crystal; space group; case; theory; remark; conduction band minimum below the vacuum level [eV]
rhombohedral Zn3Cd2STe4 (11-20) surface; R3m; 6.5 Å slab; HISS; -; 3.3
RbAuSe; Cmcm; (100) surface, 6.8 Å film; HSE06; -; 2.4
BaScAuTe3; Cmcm; (110) surface, 8.3 Å film; PBEsol; -; 3.4
GaAlIn2S3Se; -; 2D sheet; HSE06@PBE; doubtful; 3.9
Cd4ZnSeTe4; R3m; (11-20) surface, 6.7 Å film; LDA; -; 4.0
orthorhombic YbBr2 (010) surface; Pnnm; 10.1 Å slab; sX-LDA; 4f levels left out; 3.1
HgGeSe; P21/m; (100) surface, 7.9 Å film; SCAN+rVV10; -; 4.1
orthorhombic CuLi4NBr2 (100) surface; Immm; 7.3 Å slab; WC; -; 2.7
monoclinic WZn2O4 (001) surface; C2/c; 4.3 Å slab; WC; doubtful: the cells may differ in a second way, such as a distortion that only some of them made, so their differences needn't come from the stated change; 4.0
Cu2CdGeSSe3; Cm; (010) surface, 16.0 Å film; r²SCAN+D3(BJ); -; 4.6
Pd2GeO6; -; sheet; HSE06; -; 5.9
InGa4P4As; Cm; (010) surface, 7.9 Å film; r2SCAN; -; 4.0
trigonal Pb2K2Ge2O7 (10-10) surface; P-3; 15.0 Å slab; LDA; -; 2.5
monoclinic BiAs3Se6 (010) surface; P21/m; 3.8 Å slab; r2SCAN; -; 3.9
monoclinic Si (010) surface; P21/m; H-passivated thin film, t = 7.7 Å; r2SCAN; -; 3.0
tetragonal Zn2MgS3 (100) surface; I-4m2; 5.8 Å slab; PBEsol; -; 3.5
Bi2CsF7; -; film, in (100) orientation,, approximately 7 Å thick, indexed in the ordered unit cell, with Br on the outermost F sites; MS1; -; 3.7
As2Se3; -; 2D sheet; HSE06; -; 4.3
orthorhombic NiCuSbS3 (010) surface; P212121; 11.1 Å slab; r2SCAN; -; 5.0
LuFrS2; -; film, in (11-20) orientation,, around 8 Å in thickness, indices relative to the ordered structure's axes; PBEsol; -; 2.0
monoclinic InPS2Se2 (100) surface; C2; 8.8 Å slab; LDA; -; 4.4
tetragonal Bi2Ca2Sr2S (100) surface; I4/mmm; 5.2 Å slab; r2SCAN; -; 2.1
tetragonal Cs2GeCl5Br (100) surface; I4mm; 11.0 Å slab; LDA; -; 4.9
In2PbF4; I4/mmm; sheet, 4 layers; LDA; -; 3.9
Mg2Ga2S2Se3; P-3m1; sheet, 1 layer; HSE06+D3; -; 3.5
hexagonal Al2InP2As (10-10) surface; P63mc; 10.4 Å slab; PBEsol+D3; -; 4.0
Cd4HgTe5; Cm; (010) surface, 9.2 Å film; r2SCAN; -; 3.9
Hg2ZnSe3; P3m1; (11-20) surface, 8.4 Å film; PBEsol; -; 4.6
orthorhombic Sn3O4 (100) surface; Pbam; 7.3 Å slab; PBEsol; -; 4.3
Sn2S3; -; neutral antisite Sn on the S sublattice (SnS) (3-fold site) in a sheet, 30-atom simulation cell; HISS; doubtful; 5.1
rhombohedral Al2In2BAs5 (11-20) surface; R3m; 6.0 Å slab; r2SCAN; -; 4.5
orthorhombic Bi2Ca3NaH (100) surface; Immm; 9.2 Å slab; HISS+SOC; -; 2.6